Calculated properties

the reaction MoCl3* → MoCl2* + Cl* on Si-terminated hexagonal MoSi2(10-11) was studied in optB88-vdW//rev-vdW-DF2 (remark: this method puts whole depositions too far uphill; the surface itself rearranges; a bond is so stretched that an adsorbate may be little more than its pieces), where its reaction energy at infinite separation of the adsorbed species equals -0.54 eV.